DFT results

r2SCAN gives NiMn [P4/mmm] (+0.75% uniaxial strain along [001]) a calculated band gap of 0.00 eV. As measured, unstrained NiMn (L1_0, P4/mmm) has a band gap of 0 eV (a metal, no gap).